| formula | case | method | d_min(N–Ir), adsorbate N to surface Ir [angstrom] | maximum C-N bond length within the adsorbate [angstrom] | adsorbate N–N bond length [angstrom] |
|---|---|---|---|---|---|
| (CH3)2NNH2 adsorbed on Ir(111) precovered with 11.6 F per nm² | 1.03 nm² cell | rev-vdW-DF2 | 2.10 | 1.50 | 1.49 |